Calculated properties

DD-PBE0 on HSE06 geometries gives Cl on O's site next to Mg on Zr's site in monoclinic ZrO2 [P21/c] (charge 0, spin 1/2, on the O site with 3 Zr at a mean 2.09 Å, about C1 symmetry, nucleus: Cl with 1 Mg at 2.34 Å, 3 Zr at 2.49 to 3.26 Å and 1 O at 2.50 Å, part of the defect, 2.5 Å from the atom with the most spin) (remark: this charge is never the stable one) a quadrupolar coupling constant C<sub>Q</sub> of chlorine-35 of -16.7 MHz and a spin density integrated over the atom's Voronoi cell of 0.109 electrons.